Computed values

Compound  System  Functional  D(E) averaged from about 0.2 eV below to about 0.2 eV above EF [states/eV per atom]  ⟨vF⟩ [10⁵ m/s]
AlB2-type MgB2  +3% uniaxial strain along [11-20], other dimensions held  TPSS  0.237  8.174